Computed values

We ran HSE06 hybrid DFT on Ba_Hf–Cu_i in baddeleyite-type HfO2 (ground-state structure at each charge state q) (remark: not checked against measurements) and found that its transition level above valence band (0/-1) is 2.87 eV, its pressure coefficient of the transition level's height above the valence band (0/-1) is -18 meV/GPa and its pressure coefficient of the transition level's depth below the conduction band (0/-1) is 18 meV/GPa. We ran r2SCAN meta-GGA on Mg_Al–Zr_Al in α-Al2O3 (space group R-3c) (ground-state structure at each charge state q) (remark: not checked against measurements) and found that its transition level above valence band (0/-1) is 5.83 eV, its pressure coefficient of the transition level's height above the valence band (0/-1) is 15 meV/GPa and its pressure coefficient of the transition level's depth below the conduction band (0/-1) is 35 meV/GPa. We ran HISS on Zr_Si–H_i in alpha-quartz SiO2 (space group P3221) (total magnetic moment 1 μB for q = 0 and 0 μB for q = -1, metastable configuration at q = 0) (remark: one charge is never the lowest (negative U); this method missed its lab check) and found that its transition level above valence band (0/-1) is 4.74 eV and its transition level below conduction band (0/-1) is 4.23 eV. We ran r2SCAN meta-GGA on v_O–v_O in ordered Hf0.5Zr0.5O2 (space group Pc) (on the O site with 2 Hf + 1 Zr neighbours at a mean 2.11 Å and the O site with 2 Hf + 2 Zr neighbours at a mean 2.19 Å, net spin 0 μB at charge -2 and 1 μB at charge -3) (remark: one charge is never the lowest (negative U); one charge would lose its carrier to a band; this method missed its lab check) and found that its transition level above valence band (-2/-3) is 4.52 eV and its transition level below conduction band (-2/-3) is -0.05 eV. When Bi on Si's site next to interstitial Si in diamond cubic Si (space group Fd-3m) (net spin 1 μB at charge +2 and 0 μB at charge +1, in a metastable form at charge +1) is calculated with HISS (remark: one charge is never the lowest (negative U); it has rearranged away from the named sites; the pair isn't bound at some charges; this method missed its lab check), the transition level above valence band (+2/+1) is 0.63 eV and the transition level below conduction band (+2/+1) is 0.79 eV.